Relaxed structures from a DFT study of the reaction O-H* + InMe2(dmp) → O-InMe(dmp)* + CH4 (first ligand exchange; dmp = 3-dimethylaminopropyl) on amorphous InGaZnO4 with 6.9 OH per nm²

They can include metastable forms, forms that only their symmetry keeps from distorting, and reference structures, such as a clean host or a free molecule. Many lattices were held, and may come from another functional. Learned potentials proposed many of the starting structures, and made any amorphous part.

A slab (7 C, 12 Ga, 32 H, 13 In, 1 N, 55 O and 12 Zn atoms), relaxed in r2SCAN+rVV10 with the first 49 atoms held:
132
Lattice="10.829 0 0 0.3179 10.7511 0 0 0 30" pbc="T T F"
H 6.159 1.301 6.038
H 9.985 6.903 6
O 6.706 1.677 6.732
H 1.832 8.44 6.737
O 10.09 6.826 6.95
O 8.868 9.608 7.05
H 6.772 5.285 7.134
O 2.513 8.651 7.381
H 3.297 10.146 7.561
Zn 3.717 7.121 7.902
Zn 6.086 3.032 8.03
O 6.423 4.947 7.963
O 2.601 5.678 8.016
In 7.698 0.346 8.124
Zn 0.766 6.134 8.088
Ga 9.493 8.29 8.071
O 3.888 10.652 8.162
O 5.386 7.717 8.442
O 4.489 2.702 9.114
O 0.259 7.92 9.051
O 1.716 3.176 9.243
Zn 1.709 9.127 9.236
Ga 4.83 9.322 9.173
O 7.258 2.042 9.269
In 2.622 1.39 9.402
H 9.552 5.044 9.396
O 10.501 5.272 9.447
O 8.415 7.617 9.45
O 6.345 10.305 9.376
In 3.377 4.463 9.578
In 6.727 6.307 9.645
O 9.246 10.39 9.787
O 0.994 0.127 9.881
O 3.435 8.628 10.243
In 5.629 1.426 10.6
O 8.09 4.944 10.619
O 4.987 5.459 10.582
Ga 10.218 0.599 10.681
O 9.913 2.411 10.734
Zn 8.079 2.971 10.749
In 10.23 7.105 10.838
In 7.68 9.351 10.783
In 0.573 3.853 10.89
O 3.678 0.929 11.12
O 2.184 5.177 11.183
Zn 4.381 7.154 11.381
O 6.286 7.765 11.385
O 6.467 2.804 11.964
Zn 2.419 8.978 11.968
O 0.568 8.509 11.877
O 6.582 0.07 11.984
O 1.54 2.353 12.119
O 10.404 5.537 12.221
Zn 5.665 4.576 12.298
Ga 8.676 4.974 12.442
O 8.773 8.315 12.438
O 9.95 0.349 12.528
Ga 2.895 1.192 12.871
O 3.29 7.314 12.905
Ga 7.124 7.547 13.096
Ga 10.281 9.338 13.087
O 8.906 3.285 13.2
O 7.178 5.711 13.231
In 2.279 5.437 13.285
O 3.043 10.106 13.333
In 10.758 2.175 13.456
In 6.533 1.254 13.611
O 4.251 4.62 13.668
O 4.445 1.647 13.902
O 5.994 8.491 14.197
Zn 4.093 8.608 14.156
O 1.64 1.34 14.473
O 0.962 4.068 14.522
Ga 4.725 3.251 14.775
O 1.258 6.622 14.837
O 10.809 9.633 14.832
O 6.596 2.937 15.027
Ga 8.398 3.344 15.009
O 7.416 0.044 15.108
Zn 1.898 10.296 15.206
H 1.822 7.293 15.292
O 8.384 7.909 15.405
O 9.744 2.112 15.466
O 9.116 4.936 15.541
Ga 7.023 9.169 15.581
O 2.885 8.659 15.718
Zn 9.223 0.314 15.768
Ga 0.19 5.342 15.755
In 1.504 2.562 16.119
Zn 10.266 8.414 16.216
O 3.622 3.192 16.296
Ga 8.405 6.379 16.465
H 3.299 8.664 16.59
H 3.696 3.963 16.873
O 1.424 0.668 17.037
O 10.233 6.677 16.99
O 6.075 8.946 17.122
O 0.979 4.301 17.182
O 10 10.026 17.356
H 0.631 0.412 17.534
O 6.972 6.063 17.483
H 6.507 6.907 17.606
H 6.149 9.678 17.741
H 0.526 4.357 18.039
H 1.751 8.395 18.067
H 9.411 9.91 18.109
H 2.375 6.749 18.192
C 1.889 7.555 18.757
H 9.493 4.344 18.991
H 8.341 8.226 18.963
In 10.728 6.84 19.373
H 3.816 7.928 19.735
C 10.18 4.729 19.755
C 9.036 8.176 19.81
H 0.163 4.004 19.896
C 2.74 7.978 19.953
H 9.354 9.192 20.072
H 2.544 9.027 20.201
H 9.612 4.734 20.691
H 8.459 7.786 20.654
H 2.733 6.07 20.938
C 2.491 7.111 21.183
H 0.861 9.218 21.453
N 1.084 7.132 21.614
H 3.145 7.412 22.02
H 1.053 5.101 22.13
C 0.714 8.424 22.186
H 10.487 8.409 22.461
C 0.817 6.068 22.576
H 10.587 6.075 22.844
H 1.314 8.653 23.083
H 1.411 6.191 23.496

A slab (7 C, 12 Ga, 32 H, 13 In, 1 N, 55 O and 12 Zn atoms), relaxed in r2SCAN+rVV10 with the first 49 atoms held:
132
Lattice="10.829 0 0 0.3179 10.7511 0 0 0 30" pbc="T T F"
H 6.159 1.301 6.038
H 9.985 6.903 6
O 6.706 1.677 6.732
H 1.832 8.44 6.737
O 10.09 6.826 6.95
O 8.868 9.608 7.05
H 6.772 5.285 7.134
O 2.513 8.651 7.381
H 3.297 10.146 7.561
Zn 3.717 7.121 7.902
Zn 6.086 3.032 8.03
O 6.423 4.947 7.963
O 2.601 5.678 8.016
In 7.698 0.346 8.124
Zn 0.766 6.134 8.088
Ga 9.493 8.29 8.071
O 3.888 10.652 8.162
O 5.386 7.717 8.442
O 4.489 2.702 9.114
O 0.259 7.92 9.051
O 1.716 3.176 9.243
Zn 1.709 9.127 9.236
Ga 4.83 9.322 9.173
O 7.258 2.042 9.269
In 2.622 1.39 9.402
H 9.552 5.044 9.396
O 10.501 5.272 9.447
O 8.415 7.617 9.45
O 6.345 10.305 9.376
In 3.377 4.463 9.578
In 6.727 6.307 9.645
O 9.246 10.39 9.787
O 0.994 0.127 9.881
O 3.435 8.628 10.243
In 5.629 1.426 10.6
O 8.09 4.944 10.619
O 4.987 5.459 10.582
Ga 10.218 0.599 10.681
O 9.913 2.411 10.734
Zn 8.079 2.971 10.749
In 10.23 7.105 10.838
In 7.68 9.351 10.783
In 0.573 3.853 10.89
O 3.678 0.929 11.12
O 2.184 5.177 11.183
Zn 4.381 7.154 11.381
O 6.286 7.765 11.385
O 6.467 2.804 11.964
Zn 2.419 8.978 11.968
O 0.565 8.507 11.885
O 6.58 0.068 11.986
O 1.535 2.318 12.093
O 10.397 5.539 12.212
Zn 5.666 4.575 12.297
Ga 8.673 4.973 12.444
O 9.951 0.348 12.532
O 8.767 8.318 12.456
Ga 2.896 1.195 12.874
O 3.302 7.324 12.911
Ga 7.113 7.543 13.086
Ga 10.283 9.339 13.1
O 8.898 3.29 13.211
O 7.173 5.711 13.228
In 2.282 5.441 13.272
O 3.035 10.11 13.339
In 10.766 2.184 13.45
In 6.55 1.262 13.609
O 4.25 4.618 13.662
O 4.455 1.639 13.9
O 6.014 8.476 14.225
Zn 4.103 8.621 14.16
O 0.942 4.067 14.417
O 1.651 1.371 14.496
Ga 4.716 3.244 14.769
O 1.249 6.618 14.814
O 10.816 9.631 14.852
O 6.595 2.944 15.024
Ga 8.401 3.357 15.024
O 7.433 0.046 15.106
Zn 1.905 10.324 15.209
H 1.803 7.288 15.274
O 9.757 2.12 15.459
O 8.417 7.914 15.511
O 9.11 4.961 15.552
Ga 7.054 9.169 15.598
Ga 0.21 5.287 15.711
O 2.895 8.685 15.729
Zn 9.244 0.319 15.768
In 1.448 2.594 16.149
O 3.612 3.254 16.292
Zn 10.299 8.415 16.258
Ga 8.481 6.381 16.56
H 3.32 8.704 16.595
H 3.523 4.146 16.653
O 10.326 6.671 17.039
O 1.424 0.671 17.05
O 0.918 4.305 17.157
O 6.13 9.012 17.168
O 9.981 10.04 17.392
H 0.643 0.411 17.561
H 7.29 1.888 17.587
H 2.786 6.804 17.555
H 5.96 9.853 17.602
O 7.093 6.139 17.671
H 6.628 6.988 17.743
H 8.828 2.726 17.949
H 7.275 3.596 18.097
H 9.303 9.972 18.072
C 7.774 2.633 18.223
C 2.451 6.985 18.585
H 2.928 2.806 18.733
H 4.072 4.726 18.684
H 2.177 8.041 18.656
In 0.73 5.671 18.82
H 7.707 2.33 19.269
H 4.523 7.054 19.27
H 8.954 5.298 19.536
C 3.56 6.618 19.567
C 3.768 5.109 19.665
C 2.649 2.962 19.776
H 1.689 2.474 19.96
C 9.893 5.062 20.043
N 2.54 4.392 20.056
H 9.94 3.982 20.203
H 3.414 2.483 20.409
H 4.588 4.868 20.362
H 3.341 7.027 20.56
H 9.901 5.56 21.015
C 2.237 4.597 21.471
H 1.32 4.062 21.727
H 2.08 5.657 21.679
H 3.055 4.232 22.113

A slab (7 C, 12 Ga, 32 H, 13 In, 1 N, 55 O and 12 Zn atoms), relaxed in r2SCAN+rVV10 with the first 49 atoms held:
132
Lattice="10.829 0 0 0.3179 10.7511 0 0 0 30" pbc="T T F"
H 6.159 1.301 6.038
H 9.985 6.903 6
O 6.706 1.677 6.732
H 1.831 8.44 6.737
O 10.09 6.826 6.95
O 8.868 9.608 7.05
H 6.772 5.285 7.134
O 2.513 8.651 7.381
H 3.297 10.146 7.561
Zn 3.717 7.121 7.902
Zn 6.086 3.032 8.03
O 6.423 4.947 7.963
O 2.601 5.678 8.016
In 7.698 0.346 8.124
Zn 0.766 6.134 8.088
Ga 9.493 8.29 8.071
O 3.888 10.652 8.162
O 5.386 7.717 8.442
O 4.489 2.702 9.114
O 0.259 7.92 9.051
O 1.716 3.176 9.243
Zn 1.709 9.127 9.236
Ga 4.83 9.322 9.173
O 7.258 2.042 9.269
In 2.622 1.39 9.402
H 9.552 5.044 9.396
O 10.501 5.272 9.447
O 6.345 10.305 9.376
O 8.415 7.617 9.45
In 3.377 4.463 9.578
In 6.727 6.307 9.645
O 9.246 10.389 9.787
O 0.994 0.127 9.881
O 3.435 8.629 10.243
In 5.629 1.426 10.6
O 8.09 4.944 10.619
O 4.987 5.459 10.582
Ga 10.218 0.599 10.681
O 9.913 2.411 10.734
Zn 8.079 2.971 10.749
In 10.23 7.105 10.838
In 7.68 9.351 10.783
In 0.573 3.853 10.89
O 3.678 0.929 11.12
O 2.184 5.177 11.183
Zn 4.381 7.154 11.381
O 6.287 7.765 11.385
O 6.467 2.804 11.964
Zn 2.419 8.977 11.968
O 0.565 8.51 11.883
O 6.581 0.069 11.981
O 1.535 2.36 12.126
O 10.402 5.535 12.221
Zn 5.666 4.576 12.304
Ga 8.673 4.973 12.447
O 8.771 8.319 12.445
O 9.945 0.351 12.528
Ga 2.89 1.188 12.868
O 3.302 7.32 12.908
Ga 7.12 7.549 13.095
Ga 10.281 9.341 13.095
O 8.908 3.303 13.237
O 7.174 5.715 13.23
In 2.286 5.438 13.284
O 3.04 10.101 13.339
In 10.749 2.178 13.46
In 6.545 1.266 13.599
O 4.242 4.609 13.661
O 4.447 1.633 13.883
O 6.005 8.492 14.214
Zn 4.097 8.607 14.164
O 1.634 1.34 14.467
O 0.961 4.076 14.551
Ga 4.702 3.233 14.762
O 1.302 6.617 14.828
O 10.819 9.651 14.839
O 6.585 2.961 14.971
O 7.427 0.066 15.102
Ga 8.401 3.358 15.055
Zn 1.915 10.301 15.208
H 1.869 7.28 15.287
O 8.406 7.925 15.437
O 9.757 2.119 15.477
O 9.1 4.948 15.622
Ga 7.054 9.186 15.578
O 2.899 8.667 15.743
Zn 9.231 0.323 15.779
Ga 0.216 5.362 15.78
In 1.49 2.561 16.114
Zn 10.335 8.428 16.236
O 3.618 3.142 16.291
Ga 8.52 6.439 16.551
H 3.34 8.668 16.601
H 4.384 5.803 16.748
H 3.752 3.905 16.882
O 1.444 0.669 17.046
O 10.345 6.702 16.984
H 7.055 3.238 17.109
O 0.92 4.256 17.228
O 6.145 9.026 17.159
O 9.997 10.04 17.378
H 0.657 0.407 17.549
H 6.744 7.3 17.747
H 6.105 9.842 17.669
C 4.197 5.724 17.828
O 7.206 6.437 17.789
H 4.954 1.677 17.968
H 0.395 4.273 18.035
H 3.172 5.37 17.993
H 7.324 1.064 18.095
H 9.361 9.96 18.096
C 7.236 3.251 18.188
H 4.223 6.753 18.208
H 8.277 3.549 18.359
H 3.04 2.605 18.708
C 6.949 1.864 18.757
C 5.453 1.61 18.942
In 5.865 4.8 18.971
H 5.273 0.593 19.343
H 7.467 1.724 19.713
C 3.359 2.499 19.745
N 4.813 2.602 19.821
H 2.997 1.526 20.115
H 2.905 3.295 20.341
H 6.407 6.771 20.782
C 6.094 5.734 20.931
C 5.246 2.444 21.209
H 6.321 2.603 21.293
H 5.148 5.746 21.48
H 5.001 1.439 21.591
H 6.845 5.243 21.555
H 4.749 3.191 21.829

A slab (7 C, 12 Ga, 32 H, 13 In, 1 N, 55 O and 12 Zn atoms), relaxed in r2SCAN+rVV10 with the first 49 atoms held:
132
Lattice="10.829 0 0 0.3179 10.7511 0 0 0 30" pbc="T T F"
H 6.159 1.301 6.038
H 9.985 6.903 6
O 6.706 1.677 6.732
H 1.831 8.44 6.737
O 10.09 6.826 6.95
O 8.868 9.608 7.05
H 6.772 5.285 7.134
O 2.513 8.651 7.381
H 3.297 10.146 7.561
Zn 3.717 7.121 7.902
Zn 6.086 3.032 8.03
O 6.423 4.947 7.963
O 2.601 5.678 8.016
In 7.698 0.346 8.124
Zn 0.766 6.134 8.088
Ga 9.493 8.29 8.071
O 3.888 10.652 8.162
O 5.386 7.717 8.442
O 4.489 2.702 9.114
O 0.259 7.92 9.051
O 1.716 3.176 9.243
Zn 1.709 9.127 9.236
Ga 4.83 9.322 9.173
O 7.258 2.042 9.269
In 2.622 1.39 9.402
H 9.552 5.044 9.396
O 10.501 5.272 9.447
O 6.345 10.305 9.376
O 8.415 7.617 9.45
In 3.377 4.463 9.578
In 6.727 6.307 9.645
O 9.246 10.389 9.787
O 0.994 0.127 9.881
O 3.435 8.629 10.243
In 5.629 1.426 10.6
O 8.09 4.944 10.619
O 4.987 5.459 10.582
Ga 10.218 0.599 10.681
O 9.913 2.411 10.734
Zn 8.079 2.971 10.749
In 10.23 7.105 10.838
In 7.68 9.351 10.783
In 0.573 3.853 10.89
O 3.678 0.929 11.12
O 2.184 5.177 11.183
Zn 4.381 7.154 11.381
O 6.287 7.765 11.385
O 6.467 2.804 11.964
Zn 2.419 8.977 11.968
O 0.552 8.518 11.888
O 6.579 0.068 11.985
O 1.538 2.352 12.115
O 10.401 5.536 12.212
Zn 5.668 4.568 12.288
Ga 8.676 4.981 12.445
O 9.95 0.345 12.532
O 8.747 8.308 12.497
Ga 2.898 1.189 12.877
O 3.319 7.327 12.912
Ga 7.077 7.532 13.073
Ga 10.266 9.339 13.112
O 8.899 3.3 13.213
O 7.168 5.706 13.222
In 2.318 5.431 13.277
O 3.055 10.099 13.334
In 10.745 2.185 13.449
In 6.555 1.265 13.613
O 4.264 4.598 13.651
O 4.457 1.644 13.908
Zn 4.09 8.613 14.198
O 6.014 8.42 14.264
O 1.619 1.327 14.452
O 0.984 4.072 14.514
Ga 4.736 3.25 14.786
O 1.288 6.624 14.758
O 10.734 9.604 14.881
O 6.613 2.945 15.034
Ga 8.412 3.412 15.035
O 7.436 0.003 15.069
H 1.805 7.331 15.213
Zn 1.835 10.295 15.191
O 9.737 2.142 15.469
O 9.132 5.032 15.502
Ga 0.224 5.387 15.714
O 2.802 8.666 15.708
Ga 6.946 9.21 15.664
Zn 9.211 0.34 15.776
In 1.498 2.571 16.091
H 5.131 6.513 16.119
O 8.235 7.975 16.064
O 3.608 3.209 16.291
Zn 10.227 8.474 16.395
H 3.185 8.7 16.596
H 3.65 4.069 16.74
H 3.538 6.129 16.805
Ga 8.576 6.302 16.776
O 1.388 0.688 17.007
C 4.6 6.26 17.045
O 10.421 6.692 17.002
O 5.669 9.47 16.96
O 0.922 4.275 17.179
H 5.48 10.394 17.156
H 5.036 5.331 17.43
O 10.017 10.155 17.441
H 0.614 0.447 17.541
H 0.374 4.294 17.97
O 7.609 5.411 17.988
H 9.366 10.101 18.148
H 2.862 9.857 18.257
H 7.098 6.011 18.543
In 4.822 7.818 18.598
H 2.09 5.912 18.808
H 1.473 7.942 19.007
H 7.526 8.208 19.108
C 3.214 9.241 19.089
H 3.345 4.729 19.199
C 2.669 5.476 19.622
C 6.685 7.951 19.763
C 2.054 8.502 19.751
H 3.657 9.947 19.806
H 1.338 9.193 20.221
H 1.977 4.969 20.317
N 3.442 6.508 20.309
H 6.963 7.06 20.335
H 6.568 8.771 20.478
C 2.549 7.556 20.84
H 4.908 5.153 20.95
C 4.241 5.908 21.374
H 1.71 7.089 21.383
H 3.13 8.135 21.568
H 4.849 6.676 21.855
H 3.607 5.425 22.136

A slab (7 C, 12 Ga, 32 H, 13 In, 1 N, 55 O and 12 Zn atoms), relaxed in r2SCAN+rVV10 with the first 49 atoms held:
132
Lattice="10.829 0 0 0.3179 10.7511 0 0 0 30" pbc="T T F"
H 6.159 1.301 6.038
H 9.985 6.903 6
O 6.706 1.677 6.732
H 1.831 8.44 6.737
O 10.09 6.826 6.95
O 8.868 9.608 7.05
H 6.772 5.285 7.134
O 2.513 8.651 7.381
H 3.297 10.146 7.561
Zn 3.717 7.121 7.902
Zn 6.086 3.032 8.03
O 6.423 4.947 7.963
O 2.601 5.678 8.016
In 7.698 0.346 8.124
Zn 0.766 6.134 8.088
Ga 9.493 8.29 8.071
O 3.888 10.652 8.162
O 5.386 7.717 8.442
O 4.489 2.702 9.114
O 0.259 7.92 9.051
O 1.716 3.176 9.243
Zn 1.709 9.127 9.236
Ga 4.83 9.322 9.173
O 7.258 2.042 9.269
In 2.622 1.39 9.402
H 9.552 5.044 9.396
O 10.501 5.272 9.447
O 6.345 10.305 9.376
O 8.415 7.617 9.45
In 3.377 4.463 9.578
In 6.727 6.307 9.645
O 9.246 10.389 9.787
O 0.994 0.127 9.881
O 3.435 8.629 10.243
In 5.629 1.426 10.6
O 8.09 4.944 10.619
O 4.987 5.459 10.582
Ga 10.218 0.599 10.681
O 9.913 2.411 10.734
Zn 8.079 2.971 10.749
In 10.23 7.105 10.838
In 7.68 9.351 10.783
In 0.573 3.853 10.89
O 3.678 0.929 11.12
O 2.184 5.177 11.183
Zn 4.381 7.154 11.381
O 6.287 7.765 11.385
O 6.467 2.804 11.964
Zn 2.419 8.977 11.968
O 0.556 8.523 11.876
O 6.572 0.07 11.979
O 1.552 2.372 12.2
O 10.41 5.532 12.214
Zn 5.672 4.575 12.3
Ga 8.684 4.964 12.449
O 9.978 0.354 12.535
O 8.76 8.298 12.467
Ga 2.924 1.218 12.879
O 3.312 7.34 12.912
Ga 7.097 7.528 13.068
Ga 10.255 9.339 13.098
O 8.907 3.297 13.237
O 7.179 5.704 13.22
In 2.305 5.432 13.29
O 3.066 10.126 13.301
In 10.763 2.182 13.521
In 6.585 1.292 13.596
O 4.263 4.623 13.665
O 4.465 1.668 13.894
O 6.044 8.422 14.25
Zn 4.141 8.609 14.171
O 1.604 1.29 14.615
O 0.982 4.085 14.559
Ga 4.747 3.264 14.788
O 1.331 6.638 14.812
O 10.796 9.57 14.84
O 7.528 0.007 14.961
O 6.614 2.977 15.007
Zn 1.872 10.172 14.975
Ga 8.419 3.421 15.07
H 1.871 7.291 15.3
O 9.76 2.168 15.483
O 9.122 5.047 15.548
Ga 6.956 9.277 15.635
Zn 9.234 0.36 15.786
Ga 0.224 5.419 15.766
O 2.954 8.747 15.758
O 8.306 8.087 15.973
In 1.507 2.621 16.183
O 3.653 3.22 16.309
Zn 10.275 8.533 16.447
H 3.539 9.026 16.483
Ga 8.533 6.404 16.718
O 5.575 9.656 16.768
H 3.756 3.981 16.894
H 7.286 1.432 16.979
O 10.375 6.73 17.016
O 1.032 4.41 17.214
H 5.722 10.492 17.223
O 10.186 10.239 17.419
O 1.26 1.049 17.505
H 11.041 10.726 17.564
O 7.282 5.719 17.809
H 8.347 2.493 17.907
C 7.535 1.755 17.995
H 0.558 4.494 18.047
H 6.164 3.435 18.246
H 1.414 1.246 18.435
H 5.394 1.864 18.368
H 6.994 6.398 18.432
C 6.309 2.415 18.627
H 7.041 8.7 18.762
H 8.717 8.163 19.085
In 8.365 0.144 19.286
C 7.916 8.84 19.404
H 5.123 0.19 19.698
C 6.431 2.519 20.142
H 0.14 0.078 20.173
H 10.393 1.753 20.305
H 7.316 3.121 20.379
H 7.647 8.572 20.43
C 10.123 0.705 20.474
H 5.556 3.033 20.579
C 5.392 0.408 20.733
N 6.614 1.208 20.79
H 4.548 0.927 21.217
H 5.876 10.207 21.24
H 9.98 0.563 21.549
C 7.039 1.373 22.176
H 7.966 1.949 22.208
H 7.225 0.393 22.623
H 6.276 1.893 22.778

A slab (7 C, 12 Ga, 32 H, 13 In, 1 N, 55 O and 12 Zn atoms), relaxed in r2SCAN+rVV10 with the first 49 atoms held:
132
Lattice="10.829 0 0 0.3179 10.7511 0 0 0 30" pbc="T T F"
H 6.159 1.301 6.038
H 9.985 6.903 6
O 6.706 1.677 6.732
H 1.832 8.44 6.737
O 10.09 6.826 6.95
O 8.868 9.608 7.05
H 6.772 5.285 7.134
O 2.513 8.651 7.381
H 3.297 10.146 7.561
Zn 3.717 7.121 7.902
Zn 6.086 3.032 8.03
O 6.423 4.947 7.963
O 2.601 5.678 8.016
In 7.698 0.346 8.124
Zn 0.766 6.134 8.088
Ga 9.493 8.29 8.071
O 3.888 10.652 8.162
O 5.386 7.717 8.442
O 4.489 2.702 9.114
O 0.259 7.92 9.051
O 1.716 3.176 9.243
Zn 1.709 9.127 9.236
Ga 4.83 9.322 9.173
O 7.258 2.042 9.269
In 2.622 1.39 9.402
H 9.552 5.044 9.396
O 10.501 5.272 9.447
O 8.415 7.617 9.45
O 6.345 10.305 9.376
In 3.377 4.463 9.578
In 6.727 6.307 9.645
O 9.246 10.39 9.787
O 0.994 0.127 9.881
O 3.435 8.628 10.243
In 5.629 1.426 10.6
O 8.09 4.944 10.619
O 4.987 5.459 10.582
Ga 10.218 0.599 10.681
O 9.913 2.411 10.734
Zn 8.079 2.971 10.749
In 10.23 7.105 10.838
In 7.68 9.351 10.783
In 0.573 3.853 10.89
O 3.678 0.929 11.12
O 2.184 5.177 11.183
Zn 4.381 7.154 11.381
O 6.286 7.765 11.385
O 6.467 2.804 11.964
Zn 2.419 8.978 11.968
O 0.553 8.518 11.887
O 6.579 0.068 11.985
O 1.538 2.353 12.114
O 10.402 5.537 12.212
Zn 5.67 4.569 12.289
Ga 8.677 4.98 12.445
O 9.95 0.346 12.532
O 8.748 8.308 12.495
Ga 2.899 1.19 12.877
O 3.319 7.328 12.911
Ga 7.078 7.532 13.073
Ga 10.267 9.339 13.109
O 8.9 3.299 13.21
O 7.169 5.706 13.223
In 2.32 5.431 13.277
O 3.056 10.099 13.334
In 10.747 2.186 13.45
In 6.556 1.264 13.613
O 4.267 4.601 13.652
O 4.458 1.644 13.906
Zn 4.092 8.613 14.197
O 6.014 8.418 14.265
O 1.623 1.329 14.451
O 0.989 4.071 14.514
Ga 4.739 3.249 14.784
O 1.295 6.623 14.764
O 10.739 9.604 14.877
O 6.615 2.944 15.033
Ga 8.413 3.41 15.031
O 7.435 0.005 15.072
H 1.813 7.33 15.218
Zn 1.839 10.297 15.186
O 9.736 2.139 15.465
O 9.141 5.028 15.496
Ga 0.23 5.384 15.718
O 2.809 8.671 15.711
Ga 6.952 9.205 15.663
Zn 9.213 0.336 15.773
O 8.25 7.971 16.037
In 1.51 2.572 16.091
H 5.047 6.455 16.175
O 3.616 3.208 16.292
Zn 10.24 8.467 16.385
H 3.193 8.709 16.599
H 3.661 4.069 16.742
Ga 8.577 6.301 16.761
H 3.454 6.115 16.894
O 1.387 0.689 17.003
O 10.421 6.688 17.005
O 5.695 9.441 16.981
C 4.521 6.237 17.112
O 0.933 4.275 17.18
H 5.496 10.361 17.184
O 10.023 10.147 17.435
H 0.612 0.448 17.534
H 4.948 5.316 17.527
O 7.578 5.414 17.949
H 0.391 4.295 17.976
H 9.376 10.092 18.145
H 2.939 9.957 18.267
H 7.067 6.013 18.506
In 4.792 7.823 18.628
H 1.897 6.162 18.864
H 1.434 8.21 19.129
C 3.282 9.352 19.11
H 3.043 4.865 19.219
H 7.491 8.182 19.186
C 2.451 5.667 19.663
C 6.645 7.881 19.814
C 2.099 8.719 19.838
H 3.797 10.052 19.783
N 3.334 6.614 20.341
H 6.92 6.956 20.33
H 1.472 9.472 20.337
H 1.729 5.224 20.371
H 6.52 8.652 20.581
H 4.68 5.118 20.927
C 2.561 7.735 20.908
C 4.101 5.928 21.377
H 1.71 7.342 21.492
H 3.224 8.262 21.605
H 4.793 6.628 21.848
H 3.445 5.5 22.152

A slab (7 C, 12 Ga, 32 H, 13 In, 1 N, 55 O and 12 Zn atoms), relaxed in r2SCAN+rVV10 with the first 49 atoms held:
132
Lattice="10.829 0 0 0.3179 10.7511 0 0 0 30" pbc="T T F"
H 6.159 1.301 6.038
H 9.985 6.903 6
O 6.706 1.677 6.732
H 1.831 8.44 6.737
O 10.09 6.826 6.95
O 8.868 9.608 7.05
H 6.772 5.285 7.134
O 2.513 8.651 7.381
H 3.297 10.146 7.561
Zn 3.717 7.121 7.902
Zn 6.086 3.032 8.03
O 6.423 4.947 7.963
O 2.601 5.678 8.016
In 7.698 0.346 8.124
Zn 0.766 6.134 8.088
Ga 9.493 8.29 8.071
O 3.888 10.652 8.162
O 5.386 7.717 8.442
O 4.489 2.702 9.114
O 0.259 7.92 9.051
O 1.716 3.176 9.243
Zn 1.709 9.127 9.236
Ga 4.83 9.322 9.173
O 7.258 2.042 9.269
In 2.622 1.39 9.402
H 9.552 5.044 9.396
O 10.501 5.272 9.447
O 6.345 10.305 9.376
O 8.415 7.617 9.45
In 3.377 4.463 9.578
In 6.727 6.307 9.645
O 9.246 10.389 9.787
O 0.994 0.127 9.881
O 3.435 8.629 10.243
In 5.629 1.426 10.6
O 8.09 4.944 10.619
O 4.987 5.459 10.582
Ga 10.218 0.599 10.681
O 9.913 2.411 10.734
Zn 8.079 2.971 10.749
In 10.23 7.105 10.838
In 7.68 9.351 10.783
In 0.573 3.853 10.89
O 3.678 0.929 11.12
O 2.184 5.177 11.183
Zn 4.381 7.154 11.381
O 6.287 7.765 11.385
O 6.467 2.804 11.964
Zn 2.419 8.977 11.968
O 0.572 8.549 11.791
O 6.581 0.08 12
O 10.429 5.541 12.221
O 1.492 2.359 12.307
Zn 5.699 4.601 12.276
Ga 8.695 4.988 12.438
O 8.783 8.305 12.382
O 9.953 0.355 12.528
Ga 2.907 1.241 12.832
O 3.263 7.349 12.886
Ga 10.272 9.328 13.032
O 8.916 3.29 13.177
O 7.182 5.727 13.214
Ga 7.153 7.58 13.154
In 2.241 5.448 13.271
O 2.985 10.186 13.31
In 6.493 1.277 13.624
O 4.23 4.681 13.603
In 10.694 2.083 13.652
O 4.383 1.71 13.91
Zn 4.057 8.614 14.133
O 5.933 8.601 14.131
O 0.919 4.106 14.591
Ga 4.705 3.34 14.726
O 1.251 6.663 14.749
O 10.898 9.45 14.711
O 1.494 1.314 14.855
O 6.543 3.021 14.998
Ga 8.342 3.445 14.952
Zn 1.816 10.187 14.96
H 1.765 7.37 15.195
O 8.241 7.928 15.163
O 7.156 0.165 15.274
O 9.097 5.035 15.42
O 9.496 2.126 15.546
Ga 6.936 9.202 15.571
Ga 10.965 5.506 15.731
O 2.868 8.693 15.7
Zn 10.1 8.581 16.142
In 1.555 2.823 16.229
O 3.673 3.384 16.293
Ga 8.351 6.461 16.334
Zn 8.448 0.856 16.566
H 3.246 8.779 16.586
H 3.778 4.204 16.793
O 10.117 6.839 16.886
O 1.057 4.665 17.196
O 6.904 6.032 17.301
O 6.403 8.827 17.272
O 9.805 10.116 17.322
H 5.81 2.35 17.536
H 6.468 6.88 17.501
H 7.604 3.777 17.571
H 5.589 9.257 17.562
H 3.992 10.351 17.557
H 0.584 0.98 17.743
O 1.175 1.716 17.963
H 9.239 3.17 17.988
H 0.64 4.745 18.059
H 9.497 9.84 18.191
H 5.854 0.75 18.279
N 7.671 1.801 18.319
C 8.186 3.188 18.283
C 6.171 1.792 18.405
H 2.817 9.296 18.423
C 3.642 10.007 18.538
H 3.911 3.395 18.793
H 4.451 9.513 19.085
H 8.099 3.68 19.257
H 9.348 1.065 19.365
C 8.263 1.112 19.482
H 7.851 0.102 19.557
In 2.632 1.074 19.575
C 4.1 2.72 19.635
C 5.597 2.384 19.695
H 6.153 3.301 19.931
H 8.045 1.649 20.412
H 5.785 1.694 20.527
H 3.846 3.293 20.533
H 0.466 0.006 20.91
C 1.141 0.834 21.147
H 0.548 1.748 21.245
H 1.6 0.624 22.116
